First-principles data

amorphous In-Ga-Zn oxide (In:Ga:Zn = 3:1:1), O atom (bonded to 2 In and 1 Ga; 2.84 Å from the defect) at an O vacancy holding two H (charge 0; as two H on metals; the missing O was bonded to 1 In and 3 Zn; nearest metals Zn at 1.9 Å, Zn at 2.1 Å, In at 2.1 Å, Zn at 2.8 Å and Zn at 3.3 Å); HSE06 on r²SCAN geometries (remark: such values missed their lab check; a learned potential made the glass); ¹⁷O quadrupole coupling C_Q (eQV_zz/h): 3.23 MHz
gas-phase dissociation Ti(NH2)3(NMe2)⁺ → Ti(NH2)2(NMe2) + NH2⁺; ωB97M-V//ωB97X-D3(BJ) (remark: not checked against measurements); energy change on dissociation at 0 K: 7.53 eV
pristine Si(100) in the p(2×2) buckled-dimer reconstruction after an uptake of 16.9 F atoms nm⁻², recoil ejection of SiF3 from the surface, single 4.183 eV recoil event, entire SiF3 fragment knocked perpendicularly away from the surface, initially held by 1 Si–Si bond with its Si atom 0.67 Å lower than the highest atom, lateral cell area 1.18 nm², 0 K; r²SCAN molecular dynamics; spin magnetic moment within the atom-centered spheres of the SiF3 at 16.99 fs into the trajectory: 0.00 Bohr magnetons; spin magnetic moment within the atom-centered spheres of the SiF3 at 39.57 fs into the trajectory: 0.00 Bohr magnetons; spin magnetic moment within the atom-centered spheres of the SiF3 at 62.45 fs into the trajectory: 0.00 Bohr magnetons; spin magnetic moment within the atom-centered spheres of the SiF3 at 98.41 fs into the trajectory: 0.36 Bohr magnetons
Cl on O's site in amorphous In-Ga-Zn oxide (In:Ga:Zn = 1:3:2), at an O site originally bonded to Ga at 1.84 Å, Zn at 1.98 Å, Ga at 2.01 Å, Zn at 2.16 Å, Fermi level at the conduction band minimum, against ½Cl2 and ½O2; DD-PBE0 (remark: a learned potential made the glass; not checked against measurements; one site in one model; a lower form of another sort isn't counted); defect formation energy E^f[X^q] for q = +1: 3.58 eV